Simulation summary

formula	case	method	remark	result
silanol-terminated SiO2(101) in the α-cristobalite structure, αOH = 4.9 OH/nm² (single silanols only)	reaction O-Ni(acac)* + H2O → O-Ni(OH)* + Hacac (co-reactant's ligand exchange; following O-H* + Ni(acac)2 → O-Ni(acac)* + Hacac; the grafted Ni is bonded to one O and one OH of the surface), 1.63 nm² supercell	ωB97M-V//r2SCAN+rVV10	not checked against measurements	adsorption energy before reaction (negative if bound) -0.87 eV; reaction energy (from the separated reactants to the separated products) 1.66 eV; reaction energy (from the separated reactants to the separated products, at the best site found) 1.17 eV; reaction energy (from the separated reactants to the adsorbed products, before desorption) 0.67 eV; desorption energy of the gaseous product 0.99 eV
Si(110), with one F on each top Si atom	etch step F2(g) → F (on a further Si) + F (on the site's neighbour Si), with the surface's Si-Si parted (the first reaction of F2 near the Si-Si chain bond of (*Si)(*SiF)2SiF), 1.25 nm² cell	r2SCAN+rVV10	not checked against measurements	adsorption energy before reaction (negative if bound) -0.16 eV; reaction energy (from the separated reactants to the product) -7.06 eV